Q: What does r2SCAN on r2SCAN+rVV10 geometries give for an Al atom (bonded to 3 N, and to O of the surface) of intact adsorbed Al(NMe2)3 on a-SiO2 with OH coverage of 4.1 nm⁻² (coverage 0.69 × 10¹⁴ cm⁻²) (remark: one small patch, and a learned potential made the glass; the surface is metastable, as it has a lower form; at best metastable, as a reacted form is lower)?
A: The Bader charge of Al (ground state) is 2.42 e, the Bader charge of Al (with the core hole, counting its charge) is 2.75 e and the adsorbate's gain of Bader electrons with the core hole (which overstates the charge transfer) is 0.17.

Task: estimate the scalar-relativistic ωB97M-V result for a free pair of neutral carbon and phosphorus atoms (lowest potential curve found, separated-atom asymptote set to zero) (remark: not checked against measurements).
Answer: interaction energy (0.07 Å apart) 11625.6 eV, interaction energy (0.1 Å apart) 6895.9 eV, interaction energy (0.125 Å apart) 4848.0 eV, interaction energy (0.15 Å apart) 3588.7 eV, interaction energy (0.2 Å apart) 2182.9 eV and interaction energy (0.25 Å apart) 1431.9 eV

Task: estimate the r2SCAN+rVV10 result for the removal of one surface atom as H2O(g) on InGaZnO4 (amorphous, initially clean) + 3.4 H(ads) per nm² (A = 1.16 nm² per surface cell) (remark: not checked against measurements; a rebuilt layer, which a real surface needn't reach; an upper bound; one patch of a glass that a learned potential made).
Answer: removal energy (at the easiest site found, with any ligands taken from the surface) 2.11 eV

Q: What does HSE give for the technetium interstitial in silicon (charge 0, spin 1/2, about D2d symmetry, nucleus: Si with 4 Si at 2.36 Å, 6.08 Å from the atom with the most spin, mean of 8 alike) (remark: sensitive to the k-mesh; the isotropic part lacks core polarization)?
A: The isotropic ²⁹Si hyperfine coupling a is -3.84 MHz and the axial ²⁹Si hyperfine coupling b (A∥ = a + 2b) is -0.51 MHz.

Q: What does a mean-field microkinetic model on RPBE//rev-vdW-DF2 (worse than guessing on published processes) give for thermal ALD of Ni2Si on Ni-terminated δ-Ni2Si(100) (axes b < a < c) from NiCp2, then Si2Cl6, then H2 (doses: 10 Pa for 2 s then 100 Pa for 10 s then 100 Pa for 10 s, with 5 s purges) (remark: this model missed its lab check; the model has no sink for the precursor's carbon, so any that stays limits growth; no growth of Ni2Si; that may be false, as this functional puts deposition too far uphill)?
A: The net Ni growth per cycle (100 °C) is 0.00 atoms/nm², the net Si growth per cycle (100 °C) is 0.00 atoms/nm², the net Ni growth per cycle (200 °C) is 0.00 atoms/nm², the net Si growth per cycle (200 °C) is 0.00 atoms/nm², the net Ni growth per cycle (300 °C) is 0.00 atoms/nm² and the net Si growth per cycle (300 °C) is 0.00 atoms/nm².

Q: What does r2SCAN-D4/SMD//B3LYP-D4 with 12 explicit outer waters give for the aqueous equilibrium C6H9NO6 ⇌ C6H8NO6⁻ + H⁺ (ligand, in any protonation state: nitrilotriacetate) (remark: the method's mean absolute error on like measurements is 2.0 log units; a structure keeps a stray imaginary mode)?
A: The pKa at 25 °C is 0.6.

Task: estimate the r2SCAN+rVV10//rev-vdW-DF2 result for scission of surface-bound CH3N(CH2)CHO into surface-bound CH3NCHO and CH2 on Cu(111) (remark: the same calculation in rev-vdW-DF2 missed its lab check).
Answer: activation barrier from the adsorbed reactant 1.09 eV

Task: estimate the r²SCAN result for molybdenum substituting for aluminum in ruthenium aluminide in Pm-3m.
Answer: relaxation volume (216-site supercell) 3.2 Å³, distance from the defect atom to the nearest Ru atom 2.59 Å and Bader charge of the Mo defect atom 0.90 e

Q: What does rev-vdW-DF2 give for the band of the bend of CH bonded to two C (mixed with the C-C stretch of CH bonded to two C; the highest in wavenumber of 7 such; one mode per cell) at the reacting site after the step O-H* + Hf(MeCp)2Me(OMe) → O-Hf(MeCp)2(OMe)* + CH4 on hydroxylated α-Al2O3(0001), with 15.3 bridging OH per nm² (1.4 nm² cell) (remark: not checked against measurements; the product may have lower forms)?
A: The infrared intensity (per cell, field normal to the surface) is 3.8 km/mol.

Task: estimate the ωB97M-V//ωB97X-D3(BJ) result for gaseous Rh(PF3)2 (name: bis(trifluorophosphine)rhodium) (remark: not checked against measurements).
Answer: adiabatic ionization energy 7.50 eV, vertical electron affinity 1.68 eV, adiabatic electron affinity 2.42 eV and anion vertical detachment energy 3.13 eV

Task: estimate the transition-state theory on HSE06-D3(BJ)//r2SCAN+rVV10 result for HfCl4 adsorbed on a full inhibitor layer of benzoic acid (bound by PhCOOH + NH2* → C7H5O2* + NH3; 4.3 per nm²) on amorphous Si3N4 with 4.3 NH2 and 4.3 NH per 100 Å² of surface (A = 1.16 nm², P = 10 Pa) (remark: not checked against measurements; one patch of a glass that a learned potential made; the slab has a lower form; with estimated vibrations).
Answer: log10 of the equilibrium fractional coverage by the intact molecule, ignoring reactions (250 °C) -8.6

Q: What does rev-vdW-DF2//r2SCAN+rVV10 give for the reaction O-H* + HfCl4 → O-HfCl3* + HCl at a full inhibitor layer of butylphosphonic acid (bound by BuPO3H2 + OH* → PC4H10O3* + H2O; 3.3 per nm²) on amorphous HfO2 with 6.7 OH per nm² (1.19 nm² cell) (remark: not checked against measurements; one patch of a glass that a learned potential made; the top may be a constrained point on the way into the layer)?
A: The transition-state energy (relative to the separated reactants) is -0.07 eV, the activation barrier (from the adsorbed state) is 0.87 eV and the shift of the transition-state energy by the inhibitor (inhibited less uninhibited surface, each at its best site) is 1.24 eV.

Task: estimate the rev-vdW-DF2 result for the surface reaction Rh(CH3)(PF3)2* + H* ⟶ Rh(PF3)2* + CH4* on the Al/Rh-terminated RhAl(110) slab (remark: this method missed its lab check).
Answer: activation barrier from the separately adsorbed reactants 0.46 eV

Q: What does scalar-relativistic ωB97M-V give for a free pair of neutral ruthenium and rhenium atoms (lowest-lying state found, classical elastic scattering, repulsive part of the interaction, vs. relative kinetic energy) (remark: not checked against measurements)?
A: The momentum-transfer cross section (at 100 eV) is 4.72 Å², the momentum-transfer cross section (at 300 eV) is 3.25 Å², the momentum-transfer cross section (at 1000 eV) is 1.96 Å² and the momentum-transfer cross section (at 3000 eV) is 1.11 Å².

Q: What does PBEsol ΔSCF on r2SCAN+rVV10 geometries give for a surface Al atom (bonded to 3 N, and to Cl of the adsorbate; 0.1 Å above the adsorbate-free surface's top heavy atom) beside the adsorbed product of the step MoO2Cl2 → MoO2Cl* + Cl* on bare AlN(10-10) (coverage 1.08 per nm²) (remark: its lab check passed, but had no case like this; its calibration, in a metal, may not carry over; the product may have lower forms)?
A: The core-level Al 2p3/2 binding energy (from the vacuum level of the adsorbate-free surface, calibrated to one measured line) is 78.39 eV.

Task: estimate the optB88-vdW//rev-vdW-DF2 result for Ir(CH2CHCH2)(CO) adsorbed on the Ir (111) facet (remark: the same calculation in rev-vdW-DF2 missed its lab check).
Answer: formation energy (against Ir(s), CH4(g), H2O(g) and H2(g)) 3.48 eV